Calculated properties

- monoclinic K3CeY2Se6 (potassium cerium yttrium selenide) (C2/m, monoclinic): r2SCAN+rVV10 (remark: without LO-TO splitting) ω_max(Γ) 202 cm-1
- CaCu2F8 (I422), electrons: HSE06 with spin–orbit coupling maximum PF/τ at 300 K 15 ×10¹⁰ W/(m K² s), maximum PF/τ at 600 K 20 ×10¹⁰ W/(m K² s), maximum PF/τ at 900 K 18 ×10¹⁰ W/(m K² s)